Lu_Mo (site 1 of 2) in MoN in P6_3/mmc (6.25% Lu substitution) was studied in optB88-vdW, where its density of states within about 0.4 eV of the Fermi level equals 0.414 states/eV per atom.

Within HISS, Zr substituting for Nb in TaNbW2 in F-43m (1 in 8) is found to have a density of states within about 0.4 eV of the Fermi level of 0.631 states/eV per atom.

Within r²SCAN+SOC, Si_C in Y4CTe2 in P-1 (1 out of 5) is found to have a density of states within about 0.4 eV of the Fermi level of 0.585 states/eV per atom.

Within PBEsol, Zr_Hf (site 1 of 2) in Hf2InC in R3m (1 out of 14) is found to have a density of states within about 0.4 eV of the Fermi level of 0.314 states/eV per atom.